First-principles data

We ran DFT-r2SCAN on dilute-limit Ga incorporation in Cr<sub>5</sub>Ge<sub>3</sub> (space group No. 140) (remark: it replaces Ge; with a chemical potential of -0.03 eV for the replaced atom) and found that its solution energy referenced to the solute's elemental chemical potential is -0.45 eV.
When dilute-limit Al incorporation in Mo<sub>2</sub>RuB<sub>2</sub> (space group No. 58) is calculated with DFT-r2SCAN (remark: it replaces Ru; with a chemical potential of 0.0 eV for the replaced atom), the solution energy referenced to the solute's elemental chemical potential is -0.32 eV.
When a dilute La solute in BaRu2Ge2 (space group Fddd) is calculated with DFT-r2SCAN (remark: it replaces Ba; with a chemical potential of -1.6 eV for the replaced atom), the solution energy referenced to the solute's elemental chemical potential is -2.07 eV.
We ran DFT-r2SCAN on dilute-limit Rh incorporation in B1 TaC (remark: it replaces Ta; with a chemical potential of -1.38 eV for the replaced atom) and found that its solution energy referenced to the solute's elemental chemical potential is 2.57 eV.
When dilute-limit Mo incorporation in B2 NiAl is calculated with DFT-r2SCAN (remark: it replaces Ni; with a chemical potential of -0.83 eV for the replaced atom), the solution energy referenced to the solute's elemental chemical potential is 1.19 eV.
When dilute-limit Mn incorporation in Zr<sub>3</sub>Ti<sub>2</sub>Ga<sub>3</sub> (space group No. 193) is calculated with DFT-r2SCAN (remark: it replaces Ga; with a chemical potential of -1.44 eV for the replaced atom), the solution energy referenced to the solute's elemental chemical potential is 0.13 eV.
When dilute-limit Co incorporation in Hf<sub>3</sub>AlN (space group No. 63) is calculated with DFT-r2SCAN (remark: it replaces Al; with a chemical potential of -1.05 eV for the replaced atom), the solution energy referenced to the solute's elemental chemical potential is -0.19 eV.
We ran DFT-r2SCAN on dilute-limit Pd incorporation in inverse perovskite Sc<sub>3</sub>InN (remark: it replaces In; with a chemical potential of -1.95 eV for the replaced atom) and found that its solution energy referenced to the solute's elemental chemical potential is -1.95 eV.
When dilute-limit Ti incorporation in Ir<sub>2</sub>Si (space group No. 62) is calculated with DFT-r2SCAN (remark: it replaces Si; with a chemical potential of -1.7 eV for the replaced atom), the solution energy referenced to the solute's elemental chemical potential is -2.41 eV.
We ran DFT-r2SCAN on dilute-limit Ru incorporation in bcc Cr (remark: it replaces Cr) and found that its solution energy referenced to the solute's elemental chemical potential is 0.32 eV, its solution enthalpy at the solid solubility limit is 0.32 eV, its solute misfit volume is -0.7 Å³ per solute atom and its impurity magnetic moment is 0.2 Bohr magnetons.
When dilute-limit Al incorporation in Cu<sub>3</sub>AsSe<sub>4</sub> (space group No. 121) is calculated with DFT-r2SCAN (remark: it replaces As; with a chemical potential of -0.28 eV for the replaced atom), the solution energy referenced to the solute's elemental chemical potential is -2.76 eV.
We ran DFT-r2SCAN on a dilute Ge solute in hP12-WB2 (space group P63/mmc) (remark: it replaces B; with a chemical potential of -0.25 eV for the replaced atom) and found that its solution energy referenced to the solute's elemental chemical potential is 2.83 eV.
We ran DFT-r2SCAN on dilute-limit Pt incorporation in MgAg<sub>2</sub>In (space group No. 225) (remark: it replaces Ag; with a chemical potential of -0.16 eV for the replaced atom) and found that its solution energy referenced to the solute's elemental chemical potential is -1.48 eV.
We ran DFT-r2SCAN on dilute-limit Ru incorporation in fcc Al (remark: it replaces Al) and found that its solution energy referenced to the solute's elemental chemical potential is -1.73 eV, its solution enthalpy at the solid solubility limit is 0.69 eV, its solute misfit volume is -7.5 Å³ per solute atom and its vacancy–solute binding energy at the most strongly binding neighbor site is -0.09 eV.
When dilute-limit Y incorporation in MoCoB (space group No. 62) is calculated with DFT-r2SCAN (remark: it replaces Mo; with a chemical potential of -0.58 eV for the replaced atom), the solution energy referenced to the solute's elemental chemical potential is 1.51 eV.
When dilute-limit Si incorporation in Ca<sub>5</sub>Ir<sub>3</sub>O<sub>12</sub> (space group No. 189) is calculated with DFT-r2SCAN (remark: it replaces Ir; with a chemical potential of -1.1 eV for the replaced atom), the solution energy referenced to the solute's elemental chemical potential is -6.45 eV.
When dilute-limit Si incorporation in Zr<sub>3</sub>GaC<sub>2</sub> (space group No. 194) is calculated with DFT-r2SCAN (remark: it replaces Ga; with a chemical potential of -0.84 eV for the replaced atom), the solution energy referenced to the solute's elemental chemical potential is -0.96 eV.
We ran DFT-r2SCAN on dilute-limit Ta incorporation in YPd<sub>2</sub>Ge<sub>2</sub> (space group No. 139) (remark: it replaces Pd; with a chemical potential of -0.97 eV for the replaced atom) and found that its solution energy referenced to the solute's elemental chemical potential is 0.32 eV.
We ran DFT-r2SCAN on dilute-limit Se incorporation in anti-CdI2-type Ti<sub>2</sub>O (space group No. 164) (remark: it replaces Ti; with a chemical potential of -0.33 eV for the replaced atom) and found that its solution energy referenced to the solute's elemental chemical potential is 0.29 eV.
We ran DFT-r2SCAN on dilute-limit Cr incorporation in Ru<sub>3</sub>IrO<sub>8</sub> (space group No. 71) (remark: it replaces Ru; with a chemical potential of -1.38 eV for the replaced atom) and found that its solution energy referenced to the solute's elemental chemical potential is -4.31 eV.
We ran DFT-r2SCAN on dilute-limit La incorporation in Yb<sub>5</sub>Pb<sub>3</sub> (space group No. 193) (remark: it replaces Yb; with a chemical potential of -0.55 eV for the replaced atom) and found that its solution energy referenced to the solute's elemental chemical potential is -0.82 eV.
We ran DFT-r2SCAN on dilute-limit Co incorporation in TiTaN<sub>2</sub> (space group No. 123) (remark: it replaces Ta; with a chemical potential of -1.56 eV for the replaced atom) and found that its solution energy referenced to the solute's elemental chemical potential is -0.24 eV.
When a dilute Si solute in L12 CrPt3 (space group Pm-3m) is calculated with DFT-r2SCAN (remark: it replaces Pt; with a chemical potential of -0.1 eV for the replaced atom), the solution energy referenced to the solute's elemental chemical potential is -1.12 eV.
We ran r²SCAN+rVV10 on a dilute Si solute in 1T-TiSe2 (space group P-3m1) (remark: it replaces Ti; with a chemical potential of -3.91 eV for the replaced atom) and found that its solution energy referenced to the solute's elemental chemical potential is -0.73 eV.